Formula & Symmetry & Case & Functional & Remark & Surface energy γ [J/m2] \\
\hline
K$_2$N$_2$Cl & C2/m, monoclinic & (0 1 0)-oriented surface, t$_{film}$ = 10.5 Å & PET-MAD-S 1.6 (machine-learned potential) & - & 0.31 \\
MgHgS2 & Cm & (010) surface, 3.8 Å film & HSE06 hybrid DFT & doubtful: it includes the strain energy of another functional's geometry & 0.28 \\
cadmium hexafluorozirconate & Fm$\bar{3}$m, cubic & (0 0 1)-oriented surface, t$_{film}$ = 8.4 Å & r2SCAN meta-GGA & - & 0.30 \\
Ag2SiAs2 & I-42d & (110) surface, 7.2 Å film & DFT-LDA & doubtful: it includes the strain energy of another functional's geometry & 0.65 \\